Compound; Symmetry; Case; Method; Result
GeSi3; Cmcm; +4.5% uniaxial strain along [001], other dimensions held; GFN1-xTB (tight binding); "energy relative to the unstrained cell 18.40 meV/atom; uniaxial stress, positive in tension 5.428 GPa"
Sc3SnC; Pm-3m; -; WC; density of states within about 0.2 eV of the Fermi level 0.506 states/eV per atom